According to r²SCAN+rVV10, Sc2CuGeO5 (space group P3m1) has a magnetic moment per atom of 0.11 μB per atom. At the r2SCAN meta-GGA level, B2 MnPd (-1% biaxial strain in the (111) plane) (remark: not the ground state; doubtful) shows an average Fermi velocity of 5.477 10⁵ m/s. According to r2SCAN meta-GGA, Hf3Co4Al (space group R-3m, no. 166) has a transverse wave speed c_T in a polycrystalline solid of 2.911 km s⁻¹ and a Debye temperature from elastic wave velocities of 392.3 K. At the DFT (PBEsol) level, MnOs6Ga6 (space group Immm) (remark: doubtful: it relaxed to a cell whose proportions differ from the given one's by over 8%) shows a N(E) within ~0.4 eV of E_F of 0.873 states/eV per atom, a spin polarization around the Fermi energy of -1.71 % and a largest atomic spin magnetic moment of 3.888 μ_B.